DFT results

Q: What does r2SCAN give for orthorhombic CsH3Na2 (Immm, No. 71)?
A: The E_f is -0.27 eV per atom.